Formula; System; Method; Remark; Harmonic wavenumber [cm^-1]
Q³ α-cristobalite SiO2(101) surface (4.9 SiOH nm⁻²); "band of the bend of OH bonded to Si (the highest in wavenumber of 3 such; one mode per cell) at the reacting site after the step Si-O-H* + HfCl4 → Si-O-HfCl3* + HCl (earlier: SiCl4 binds at O-H and loses Cl as HCl, then H2O replaces the grafted group's Cl with OH, releasing HCl (three times)), simulation cell of 1.6 nm²"; rev-vdW-DF2; "such values missed their lab check in r2SCAN+rVV10; the product may have lower forms"; 1178